DFT results

Task: estimate the DFT (LDA) result for HfZrCN [I-4m2] (remark: doubtful: it includes the strain energy of another functional's geometry).
Answer: heat of formation -1.76 eV atom⁻¹

Task: estimate the HSEsol result for Ba2TaRuO6 [Cmmm].
Answer: mean density of states in a window of roughly ±0.4 eV centred on EF 0.055 states/eV per atom, degree of spin polarisation around EF -99.75 % and maximum spin magnetic moment on a single atom 0.659 μ_B

Task: estimate the SOGGA result for a neutral Sc(Bi) center in Sc10Ga3Bi3 [P-62m] (32-atom supercell, referenced to the pure elements) (remark: doubtful: it includes the strain energy of another functional's geometry).
Answer: E_form 3.05 eV

Task: estimate the mBEEF result for the (110) facet of RbAuC2 [P4/mmm] (9.5 Å thin film).
Answer: calculated minimum vertical band gap 2.365 eV

Q: What does r2SCAN+D3(BJ) give for a neutral v(O) center in TeOSe [P21/m] (24-atom supercell, referenced to the pure elements) (remark: doubtful: the cell's symmetry or starting geometry may have kept it from a lower structure)?
A: The E_form is 2.10 eV.

Task: estimate the DFT-r2SCAN result for the (10-10) facet of CuIn [P6/mmm] (6.1 Å thin film) (remark: doubtful).
Answer: mean density of states in a window of roughly ±0.2 eV centred on EF 0.417 states/eV per atom

Q: What does DFT-r2SCAN give for the (010) facet of In2B2As3Sb [Cm] (3.7 Å thin film)?
A: The ionization potential (IP) is 5.10 eV.

Task: estimate the DFT-HSE06 result for a neutral v(I) center in RbGeBr2I [P21/m] (30-atom supercell, referenced to the pure elements).
Answer: E_form 2.15 eV

Task: estimate the DFT-HSE06 result for Ta2Mo3S5Se5 [P1].
Answer: mean density of states in a window of roughly ±0.4 eV centred on EF 0.269 states/eV per atom

Q: What does DFT-HSE06 give for V5W2Cr [I4/mmm]?
A: The calculated band gap Eg is 0.00 eV.

Task: estimate the DFT-r2SCAN result for the (001) facet of MoNi2 [I4/mmm] (5.4 Å thin film).
Answer: surface energy γ 2.36 J/m^2

Q: What does DFT-HSE06 give for a Si(Bi) center (next to 8 Bi and 4 Ca) in CaLaBi6 [P4/mmm] (1 of 24 replaced) (remark: doubtful: it includes the strain energy of another functional's geometry)?
A: The energy of substitution is 1.29 eV.

Task: estimate the DFT-r2SCAN result for the (001) facet of Ag4Cu [Cmcm] (4.0 Å thin film) (remark: doubtful: the k-mesh, or the interpolation on it, may be too coarse).
Answer: mean density of states in a window of roughly ±0.2 eV centred on EF 0.367 states/eV per atom

Q: What does DFT-r2SCAN give for a neutral C interstitial in Mo6CoPt [P4/mmm] (32-atom cell)?
A: The displacement d_max of the most displaced host atom is 0.149 Å.

Task: estimate the DFT-HSE06 result for a vanadium-on-Cr substitution in Sc2CrH6 [Fm-3m] (1 of 4 replaced) (remark: doubtful).
Answer: calculated maximum bandgap in the neighbourhood of the Fermi energy 0.926 eV

Task: estimate the DFT-r2SCAN result for a neutral v(As) center (site 3 of 4) in InAl5As6 [R3] (supercell of 24 atoms).
Answer: maximum spin magnetic moment on a single atom 0.084 μ_B